[DFT (PBEsol)] CsKNa2Te2 in P4mm, +2.4% (110) biaxial strain, out-of-plane dimension fixed (remark: without LO-TO splitting): highest Γ-point phonon frequency = 170 cm^-1
[MACE-MPA-0 (machine-learned potential)] RuRh2Pt in I4/mmm (remark: without LO-TO splitting): highest Γ-point phonon frequency = 176 cm^-1
[HSE06 hybrid DFT] MnSi2 in P4/mmm (remark: doubtful: differences from other cells or methods may come from unequal k-meshes, smearings or other settings; without LO-TO splitting): highest Γ-point phonon frequency = 539 cm^-1
[PET-OMAD-S (machine-learned potential)] TlRbBi2S4 in C2, on the lattice of CsRbBi2S4 (remark: without LO-TO splitting): highest Γ-point phonon frequency = 290 cm^-1